First-principles data

RhB (rhodium monoboride) (P-6m2, hexagonal) was studied in DFT-r2SCAN, where its bulk modulus equals 284 GPa. AlLa3O (Pm-3m, cubic) was studied in DFT-r2SCAN, where its bulk modulus equals 71 GPa. Within DFT-r2SCAN, NiCoH2 (Pmma, orthorhombic) is found to have a bulk modulus of 194 GPa. Sc2LaO4 (Cmcm, orthorhombic) was studied in DFT-r2SCAN, where its bulk modulus equals 171 GPa.